formula	system	theory	remark	result
a-InGaZnO₄	Zn atom (neighbours O at 1.89, 1.93 and 1.99 Å; nearest metal Ga at 2.91 Å; 2.24 Å from the defect) at an O vacancy (charge +1; the missing O was bonded to 2 In, 1 Ga and 1 Zn; nearest metals In at 2.0 Å, Zn at 2.2 Å, Ga at 2.3 Å, In at 2.8 Å and Zn at 3.2 Å)	r2SCAN	a learned potential made the glass; it may ionize in a larger cell; this form is never the stable one in HSE06	net s spin on the atom (in its PAW sphere) 0.014 electrons; net p spin on the atom (in its PAW sphere) 0.019 electrons; net d spin on the atom (in its PAW sphere) 0.011 electrons
amorphous In-Zn oxide (In:Zn = 1:2)	Zn atom (neighbours O at 1.93, 1.94, 2.07 and 2.08 Å; H at 1.79 Å; nearest metal Zn at 2.99 Å; 1.79 Å from the defect) at interstitial H (charge 0; as H on metal; nearest metals Zn at 1.8 Å, Zn at 2.0 Å, In at 2.2 Å, Zn at 3.1 Å and Zn at 3.1 Å)	LAK on r2SCAN geometries	a learned potential made the glass; the structure isn't a minimum in HSE06; this form is never the stable one in HSE06	net s spin on the atom (in its PAW sphere) -0.012 electrons; net p spin on the atom (in its PAW sphere) -0.004 electrons; net d spin on the atom (in its PAW sphere) 0.079 electrons
amorphous In-Ga oxide (In:Ga = 1:5)	Ga atom (neighbours O at 1.82, 1.89 and 1.91 Å; nearest metal Ga at 2.89 Å; 1.87 Å from the defect) with the most spin in its sphere at an O vacancy (charge +1; the missing O was bonded to 4 Ga; nearest metals Ga at 1.9 Å, Ga at 2.1 Å, Ga at 2.4 Å, Ga at 2.4 Å and Ga at 3.2 Å)	HSE06 on r2SCAN geometries	a learned potential made the glass; this form is never the stable one in HSE06	net s spin on the atom (in its PAW sphere) 0.131 electrons; net p spin on the atom (in its PAW sphere) 0.113 electrons; net d spin on the atom (in its PAW sphere) 0.011 electrons
In-Ga-Zn oxide (amorphous, 1:2:1 metal atomic ratio)	Ga atom (neighbours O at 1.87, 1.88, 1.90 and 2.02 Å; nearest metal Zn at 2.83 Å; 1.85 Å from the defect) at an O vacancy holding one H (charge 0; as H on metal; the missing O was bonded to 1 In and 2 Ga; nearest metals In at 1.7 Å, Ga at 1.8 Å, In at 2.7 Å, Ga at 2.8 Å and Ga at 3.3 Å)	LAK on r2SCAN geometries	a learned potential made the glass; it may ionize in a larger cell; this form is never the stable one in HSE06	net s spin on the atom (in its PAW sphere) 0.045 electrons; net p spin on the atom (in its PAW sphere) 0.041 electrons; net d spin on the atom (in its PAW sphere) 0.011 electrons
In-Ga-Zn oxide (amorphous, 1:3:2 metal atomic ratio)	In atom (neighbours O at 2.04, 2.10, 2.14, 2.15 and 2.23 Å; nearest metal Ga at 3.01 Å; 4.62 Å from the defect) at an O vacancy (charge +1; the missing O was bonded to 1 In and 2 Ga; nearest metals Ga at 1.8 Å, Ga at 1.8 Å, In at 2.5 Å, Ga at 3.0 Å and Zn at 3.2 Å)	r2SCAN	a learned potential made the glass; this form is never the stable one in HSE06	net s spin on the atom (in its PAW sphere) 0.001 electrons; net p spin on the atom (in its PAW sphere) 0.001 electrons; net d spin on the atom (in its PAW sphere) 0.001 electrons
gallium zinc oxide (amorphous, 1 Ga per 5 Zn)	O atom (neighbours Zn at 1.87 Å (which has 4 O), Zn at 1.93 Å (4 O), Zn at 1.97 Å (4 O); 3.6 Å from the defect) at interstitial H (charge 0; as H on metal; nearest metals Zn at 1.7 Å, Zn at 1.7 Å, Ga at 2.9 Å, Zn at 3.0 Å and Zn at 3.1 Å)	LAK on r2SCAN geometries	a learned potential made the glass; the structure isn't a minimum in HSE06; this form is never the stable one in HSE06	net s spin on the atom (in its PAW sphere) 0.002 electrons; net p spin on the atom (in its PAW sphere) 0.084 electrons
In-Ga-Zn oxide (amorphous, 1:1:4 metal atomic ratio)	O atom (neighbours Ga at 1.87 Å (which has 4 O), Zn at 1.97 Å (3 O), Zn at 2.02 Å (4 O), Zn at 2.10 Å (5 O); 2.85 Å from the defect) at an O vacancy (charge +1; the missing O was bonded to 1 In and 3 Zn; nearest metals Zn at 1.7 Å, Zn at 1.9 Å, In at 2.1 Å, Zn at 2.5 Å and Ga at 3.6 Å)	r2SCAN	a learned potential made the glass; it may ionize in a larger cell; this form is never the stable one in HSE06	net s spin on the atom (in its PAW sphere) 0.005 electrons; net p spin on the atom (in its PAW sphere) 0.041 electrons
gallium zinc oxide (amorphous, 2 Ga per 1 Zn)	H atom (neighbours Ga at 1.58 Å (which has 3 O), Zn at 1.92 Å (3 O); nearest O at 2.53 and 2.62 Å) at an O vacancy holding one H (charge 0; as H on metal; the missing O was bonded to 2 Ga and 1 Zn; nearest metals Ga at 1.9 Å, Ga at 2.0 Å, Zn at 2.1 Å, Ga at 2.6 Å and Zn at 3.1 Å)	r2SCAN	a learned potential made the glass; this form is never the stable one in HSE06	net s spin on the atom (in its PAW sphere) 0.002 electrons